When the reaction [C4H10O2Si]H* + MoO2Cl2 → [C4H10O2Si]MoO2Cl* + HCl at a full inhibitor layer of butyltrihydroxysilane (bound by Si(nBu)(OH)3 + H* → SiC4H11O2* + H2O; 2.8 per nm²) on amorphous SiO2 with 4.1 OH per nm² (1.45 nm² cell) is calculated with r2SCAN+rVV10 (remark: not checked against measurements; one patch of a glass that a learned potential made; the slab has a lower form), the ΔE$_{TS}$ (vs. separated reactants) is -0.31 eV, the E$_{a}$ from the adsorbed state is 0.75 eV, the reaction energy from the separated reactants to the adsorbed products is -0.48 eV and the overall reaction energy, separated reactants to separated products is -0.17 eV.
When an O atom (of a hydroxyl; neighbours Zn at 1.94 Å (which has 4 O), Ga at 2.14 Å (5 O), In at 2.25 Å (4 O); H at 1.001 Å; 1.0 Å from the defect) at interstitial H (charge -1; as a hydroxyl; nearest metals Zn at 2.4 Å, Ga at 2.5 Å, Ga at 2.6 Å, In at 2.8 Å and Ga at 2.8 Å) in amorphous indium gallium zinc oxide with an atomic ratio of In:Ga:Zn = 2:1:2 is calculated with HSE06 on r2SCAN geometries (remark: such values missed their lab check; a learned potential made the glass; the structure isn't a minimum in HSE06; it may ionize in a larger cell; metals trap two of the electrons, and in HSE06 such forms are almost never as stable as charge +1; includes a lasting rearrangement of the glass), the ¹⁷O NMR quadrupolar coupling parameter C_Q is -3.77 MHz and the quadrupole asymmetry parameter η is 0.33.